First-principles data

HSE06 on r2SCAN geometries predicts that a Ga atom (bonded to 6 O at 1.92 to 2.06 Å) in amorphous In-Ga oxide (In:Ga = 1:5) (defect-free, quenched sample 2) (remark: such values missed their lab check; a learned potential made the glass) has a ⁷¹Ga quadrupole coupling constant (C_Q) of 10.6 MHz.